First-principles data

Within DFT-r2SCAN, TaAl5 (P6322) is found to have a compression modulus of 122 GPa.
the titanium tin selenide TiSnSe2 (No. 166) was studied in DFT-r2SCAN, where its compression modulus equals 47 GPa.